Within PBEsol+U, SrIrCuZn (R3m) is found to have an atomic volume of 20.8 Å³/atom.
Within HISS, NbW<sub>3</sub> (P4/mmm, No. 123) is found to have an atomic volume of 16.1 Å³/atom.
Pt4Pd6LiNi (I4/mmm) was studied in PBEsol, where its theoretical VBM–CBM gap equals 0.00 eV.
Ag<sub>2</sub>CdSiSSe<sub>3</sub> (Cm, No. 8) was studied in HSE12, where its theoretical minimum direct band gap equals 1.938 eV, its G<sub>Hill</sub> equals 17.39 GPa, its polycrystalline Young's modulus (Hill) equals 47.09 GPa, its Poisson's ratio ν<sub>H</sub> in the Hill approximation equals 0.354, its aggregate compressional wave velocity V<sub>P</sub> equals 3.845 km s⁻¹ and its polycrystalline transverse sound velocity equals 1.828 km s⁻¹.